Calculated properties

ZrB2 (P6/mmm), AlB2-type structure, in tension along [0001], other stresses relaxed by r2SCAN -> transverse strain (along [2-1-10], at 15% tensile strain) -2.2 %, transverse strain (along [2-1-10], at 17.5% tensile strain) -2.4 %, transverse strain (along [2-1-10], at 20% tensile strain) -2.6 %, transverse strain (along [2-1-10], at 22.5% tensile strain) -2.8 %, transverse strain (along [2-1-10], at 25% tensile strain) -3.0 %, transverse strain (along [2-1-10], at 27.5% tensile strain) -3.2 %
amorphous In-Zn oxide (In:Zn = 1:1), O atom (neighbours Zn at 1.90 Å (which has 4 O), Zn at 1.98 Å (4 O), Zn at 2.00 Å (4 O), In at 2.13 Å (5 O)), defect-free, quenched sample 7 by r²SCAN ΔSCF (remark: not checked against measurements; a learned potential made the glass) -> core-level O 1s binding-energy shift (relative to its element's mean in the defect-free film) 0.08 eV
molybdenum substituted for titanium at the (113) twin boundary in C54-structured TiSi2, one solute atom per 0.72 nm², with a the shortest axis and c the longest by PBEsol (remark: not checked against measurements; the fracture surfaces are metastable) -> Rice-Wang change in the work of separation per solute atom (negative if embrittling) (solute at its most stable site on either fracture surface) -0.11 eV
bare Ge(111), with adatoms and rest atoms (2×2), etch step COF2(g) → COF (on 1 Ge) + F (on 1 Ge) (COF2 breaking its C-F bond), 1.66 nm² cell by r²SCAN+rVV10 (remark: its k-points omit Γ, so the gap may be too wide) -> highest occupied level of the slab (before the step, relative to vacuum) -4.79 eV, lowest unoccupied level of the slab (before the step, relative to vacuum) -4.20 eV
β-Ga2O3 (No. 12), P atom occupying an O lattice site, on the O site with 4 Ga neighbours at a mean 2.01 Å, net spin 0 μB at charge +5 and 1 μB at charge +4 by HISS + one-dimensional multiphonon theory with HSE06 coupling (remark: it has rearranged away from the named sites; the same atoms are lower as another defect; one charge is never the lowest (negative U); an unsure charge correction; from an extrapolated curve; near or past the s-wave limit, so it only shows fast capture; such values missed their lab check badly, and real capture can be far faster) -> direct multiphonon capture cross-section at 300 K (electron capture at charge +5) 4e-13 cm²
rutile GeO2 (P42/mnm), vanadium (V, which isn't a vacancy) on Ge's site by DD-RSH-CAM (remark: this method missed its lab check) -> highest stable charge 1 e, lowest stable charge -1 e
3.0×10²¹ cm⁻³ Pb-doped SiC (polytype 4H, P63mc, Si-site dopant fraction 6.25%), periodic array of neutral dopants, site beside 4 C (hexagonal), at the undoped r2SCAN lattice, site symmetry 3m, no spin-orbit coupling by HSE06 on r²SCAN geometries (remark: not checked against measurements; another form is close in energy, and other methods may prefer it) -> band velocity relative to the undoped band's (corrected for the array's band folding, conduction band, at the level that one electron per dopant would reach) 0.95, spectral weight kept by the unfolded band (conduction band, at the level that one electron per dopant would reach) 89 %, share of the band on Pb (conduction band, at the level that one electron per dopant would reach) 3.5 %, share of the band on the replaced atom before doping (conduction band, at the level that one electron per dopant would reach) 4.5 %
LiNbO3 (R3c), LiNbO3-type structure, in biaxial tension in (11-20), equal strains in the plane, free along its normal by RPBE (remark: not checked against measurements; the structure may change to another form before the highest stress; in r2SCAN an instability sets in before the peak) -> ideal biaxial strength (first peak of the true stress) 8.51 GPa, engineering biaxial strain at the peak stress 11.4 %
oxygen atom transfer TS, RhH(PF3)3 + N2O → RhH(O)(PF3)3 + N2, in the gas phase, triplet path, step 2 of 2 by ωB97X-D3(BJ) -> N-O distance (bond that the reaction breaks) 1.54 Å, N-O Mayer bond order (bond that the reaction breaks) 0.73, Rh-O distance (bond that the reaction forms) 2.04 Å, Rh-O Mayer bond order (bond that the reaction forms) 0.66
low-density amorphous SiO2 with a single Ni interstitial, charge +1, Fermi level at mid-gap, mean over cells' lowest sites by HSE06 on r²SCAN geometries (remark: not checked against measurements; the glass is a bond-switching model) -> solution energy (against a free Ni atom) -2.06 eV
Zn2SnO4 (P4122) with Cl on 1.56% of the O sites (7.7×10²⁰ cm⁻³), periodic array of neutral dopants, site beside 3 Zn and 1 Sn, at the undoped r2SCAN lattice, no spin-orbit coupling by TASK on r²SCAN geometries (remark: not checked against measurements) -> number of free electrons per dopant 1
a-In-Ga-O (cation ratio In:Ga = 3:1), O atom (of a hydroxyl; neighbours In at 2.15 Å (which has 3 O), In at 2.20 Å (6 O); H at 1.028 Å; 1.03 Å from the defect) at interstitial H (charge -1; as a hydroxyl; nearest metals In at 2.6 Å, In at 2.6 Å, In at 2.9 Å, In at 3.2 Å and In at 3.5 Å) by LAK on r²SCAN geometries (remark: such values missed their lab check; a learned potential made the glass; metals trap two of the electrons, and in HSE06 such forms are almost never as stable as charge +1) -> quadrupole coupling C_Q of ¹⁷O 6.12 MHz, field-gradient asymmetry η 0.29
H atom on the mixed Al/Ni-terminated NiAl(110) surface bearing 4.3 N(CH3)2/nm², 0.94 nm² cell by rev-vdW-DF2 -> shortest bond from adsorbate H to surface Ni 1.66 Å, shortest bond from adsorbate H to surface Al 2.03 Å
free-standing (100) slab of polar orthorhombic (Pca21) Hf0.5Zr0.5O2 with 6 cation layers, polar axis c, Hf and Zr in alternate planes, 1×2 cell, bare, doped with 1 Y for Hf and 1 interstitial H per 51 Å² cell, dopants in the outermost cation layer at the face with the lower vacuum level before doping by r²SCAN on r²SCAN+rVV10 geometries (remark: not checked against measurements; the doped film is only metastable) -> solution energy (taking up bixbyite Y2O3 and H2O and giving off monoclinic HfO2) -1.366 eV per Y, change on doping in the vacuum-level step (face with the higher vacuum level before doping minus face with the lower vacuum level before doping) 1.24 eV
HCOOH* → HCOO* + H* on Rh(211) precovered with 2.8 CH2CHCH2/nm², 1.07 nm² cell by harmonic transition-state theory on optB88-vdW//rev-vdW-DF2 (remark: the same calculation in rev-vdW-DF2 missed its lab check on clean surfaces' barriers) -> log10 of the forward rate constant in s⁻¹ (200 °C) 11.9, log10 of the forward rate constant in s⁻¹ (300 °C) 12.1, log10 of the forward rate constant in s⁻¹ (400 °C) 12.3, log10 of the backward rate constant in s⁻¹ (300 °C, per site at unit coverages) 5.1
wet-etch step in which H3PO4 and H3O⁺ in water jointly break the Si-O bond of the SiO2 cluster model Si(OSiH3)(OH)2-OSiH3, 3 further explicit waters, etchant at 1 mol/L, its parts already together, associative path by LC-ωPBE-D3(BJ)/SMD//B3LYP-D4 (remark: this method missed its lab check; the change with temperature is unreliable) -> log10 of the Eyring rate per bond in s⁻¹ (80 °C, 1 mol/L of preassociated etchant) 0.3, log10 of the Eyring rate per bond in s⁻¹ (160 °C, 1 mol/L of preassociated etchant) 0.5
Mo(110) slab with a p(2×1) array of O adatoms in threefold-coordinated hollows (½ monolayer), C atom (in C4H10O3P; bonded to 2 H, C and P) of reacted BuPO3H2 (split into C4H10O3P (on Mo) and H (on O)), coverage 0.55 per nm² by r²SCAN+rVV10 (remark: other products may be lower) -> shortest bond length C-H 1.09 Å, longest bond length C-H 1.10 Å, bond length C-C 1.53 Å, bond length C-P 1.77 Å, height above the adsorbate-free surface's top heavy atom 2.8 Å
bare (0001)-oriented cobalt surface, Cl atom (bonded to B, and to Co of the surface; one of 3 alike) of intact adsorbed BCl3, coverage 1.19 per nm² by RPBE ΔSCF on r²SCAN+rVV10 geometries (remark: not checked against measurements; at best metastable, as a reacted form is lower) -> core-level Cl 2p3/2 binding-energy shift (relative to Cl bonded to B in gaseous BCl3, after adding the adsorbate-free surface's work function) -2.83 eV
ordered Hf0.5Zr0.5O2 (No. 7), Ti atom occupying a Hf lattice site complexed with an Al atom occupying a Hf lattice site, polar orthorhombic phase, Hf and Zr in alternate (001) planes, charge -2, spin 1/2, about C1 symmetry, nucleus: O with 1 Hf at 2.00 Å, 1 Zr at 2.10 Å and 1 Ti at 2.13 Å, 2.13 Å from the atom with the most spin by PBEsol on HSE06 geometries -> isotropic ¹⁷O hyperfine coupling a 0.37 MHz, axial ¹⁷O hyperfine coupling b (A∥ = a + 2b) -1.92 MHz, quadrupole coupling eQVzz/h of ¹⁷O 1.52 MHz, net spin on the atom (in its Voronoi cell) 0.024 electrons
bare TiN(100) surface, surface Ti atom (bonded to 5 N, and to O of the adsorbate; 0.2 Å above the adsorbate-free surface's top heavy atom) beside the adsorbed product of the step Ti(OiPr)4 → Ti(OiPr)3* + OiPr*, coverage 0.86 per nm² by RPBE ΔSCF on r²SCAN+rVV10 geometries (remark: its lab check passed, but had no case like this; not fully relaxed in its magnetic state; the product may have lower forms) -> core-level Ti 2p3/2 binding-energy shift (relative to the substrate's own line) 0.44 eV
precursor complex for the gas-phase CuI + SiF2 → Cu(SiF2I) insertion, singlet by ωB97M-V//ωB97X-D3(BJ) (remark: not checked against measurements) -> enthalpy at 298 K relative to the separated reactants -119.8 kJ/mol
hydroxylated α-cristobalite SiO2(101) (single silanols, 4.9 OH/nm²), band of the O-H stretch of weakly hydrogen-bonded OH bonded to Si (the lower in wavenumber of 2 such; one mode per cell) at the reacting site before the step Zr-O-H* + HfCl4 → Zr-O-HfCl3* + HCl (earlier: ZrCl4 binds at O-H and loses Cl as HCl, then H2O replaces the grafted group's Cl with OH, releasing HCl (three times)), 1.6 nm² cell by r²SCAN+rVV10 -> mean length of the stretching bonds 0.969 Å, Cartesian force constant between the bond's two atoms (along the bond) 46.9 eV/Å², hydrogen-bond length from H to O 2.30 Å
bixbyite In2O3 (No. 206), In vacancy complexed with a Ga atom occupying an In lattice site, on the In site with 6 O neighbours at a mean 2.19 Å and the In site with 6 O neighbours at a mean 2.19 Å, net spin 3 μB at charge +2 and 2 μB at charge +1 by r2SCAN (remark: the same atoms are lower as another defect; this method missed its lab check) -> transition level above valence band (+2/+1) 0.18 eV, transition level below conduction band (+2/+1) 1.49 eV
nickel interstitial in amorphous ZnSnO3, charge +3, Fermi level at mid-gap, mean over cells' lowest sites by PBEsol on r²SCAN geometries (remark: not checked against measurements; a learned potential made the glass; charge or spin leaves the guest in some cells; this method may prefer other sites) -> solution energy (against bulk Ni) -0.27 eV, solution energy (against a free Ni atom) -5.73 eV
wurtzite GaN, Li atom occupying a Ga lattice site complexed with an Al atom occupying a Ga lattice site, charge -1, spin 1/2, about C1 symmetry, nucleus: N with 4 Ga at 1.95 to 1.96 Å, 2.99 Å from the atom with the most spin, the lower in isotropic coupling's size of 2 such by r²SCAN on HSE06 geometries -> quadrupole coupling eQVzz/h of ¹⁴N 0.22 MHz, net spin on the atom (in its Voronoi cell) 0.048 electrons
a-In–Ga–Zn–O with cation ratio In:Ga:Zn = 2:1:2, O atom (bonded to 1 In and 3 Zn at 1.89 to 2.18 Å), defect-free, quenched sample 7 by HSE06 on r²SCAN geometries (remark: such values missed their lab check; a learned potential made the glass; the sign means little, as η is near 1) -> quadrupole coupling C_Q of ¹⁷O -1.81 MHz
initially bare tetragonal SrTiO3(001), SrO-ended, after replacing 5.0 O per nm² by S, 1.21 nm² cell by r²SCAN+rVV10 -> mean Bader charge before the modification (surface Sr bonded to 3 S of the added atoms) 1.61 e, mean Bader charge after the modification (surface Sr bonded to 3 S of the added atoms) 1.55 e, mean length of the intact back bonds to O before the modification (surface Sr bonded to 3 S of the added atoms) 2.650 Å, mean length of the intact back bonds to O after the modification (surface Sr bonded to 3 S of the added atoms) 2.720 Å
chlorine-passivated Si0.5Ge0.5(100)-2×1 surface with a single Cl bonded to every dimer atom, etch step (*Ge)GeCl3 → *GeCl + GeCl2(g) (GeCl2 leaving; once the site has reacted with 2 HCl), at the Ge that starts bonded to Cl at 2.15, Cl at 2.15, Cl at 2.16 and Ge at 2.49 Å, whose 2.15 Å bond breaks, whose 2.49 Å bond breaks, 1.22 nm² cell by HSE06-D3(BJ)//r²SCAN+rVV10 with a ωB97M-V cluster correction (remark: r2SCAN+rVV10 missed its lab check on barriers; includes the strain of a crowded layer; one random arrangement of the alloy) -> activation barrier 1.04 eV
a-Ga-Zn-O (cation ratio Ga:Zn = 5:1), Ga atom (with a share of the trapped electrons; neighbours O at 1.87, 1.97 and 2.02 Å; nearest metal Ga at 2.54 Å; 1.38 Å from the defect) at an O vacancy holding one H (charge -1; as H on metal; the missing O was bonded to 2 Ga and 1 Zn; nearest metals Ga at 1.4 Å, Ga at 1.8 Å, Zn at 2.8 Å, Ga at 3.2 Å and Ga at 3.3 Å) by HSE06 on r²SCAN geometries (remark: such values missed their lab check; a learned potential made the glass; metals trap two of the electrons) -> quadrupole coupling C_Q of ⁷¹Ga -26.3 MHz, field-gradient asymmetry η 0.62
β-Si3N4(0001) surface with 6.0 Cl atoms and 6.0 NH groups per nm², etch step (*N)2(*NH)SiCl + HF(g) + H2O(g) → (*N)2(*NH)SiF + HCl(g) + H2O(g) (HF replacing Cl, with H2O as the proton's relay), 1.50 nm² cell by transition-state theory on HSE06-D3(BJ)//r²SCAN+rVV10 (remark: r2SCAN+rVV10 missed its lab check on barriers) -> log10 of the rate constant of crossing the barrier in s⁻¹ (from the adsorbed state, 25 °C) -13.7, log10 of the rate constant of crossing the barrier in s⁻¹ (from the adsorbed state, 250 °C) -3.2, log10 of the rate constant of crossing the barrier in s⁻¹ (from the adsorbed state, 600 °C) 2.3
gas-phase TaF5 + In(CH3)3 ligand-exchange product complex before dissociation into Ta(CH3)F4 and In(CH3)2F, singlet by ωB97X-D3(BJ) -> In-F distance (bond that the reaction forms) 2.20 Å, In-F Mayer bond order (bond that the reaction forms) 0.27
gaseous RuHF2, name: difluorohydridoruthenium by binary-encounter-Bethe (BEB) theory on Hartree-Fock orbitals with an ωB97M-V threshold (remark: not checked against measurements) -> total electron-impact ionization cross section at 12 eV 0.0363 Å²